DFT results

Task: estimate the ωB97M-V/SMD//B3LYP-D4 with no outer waters result for the uncharged aqueous species [PbCl2(H2O)] (trigonal pyramidal, singlet).
Answer: Wiberg bond order from Pb to Cl 0.62 and Wiberg bond order from Pb to water 0.24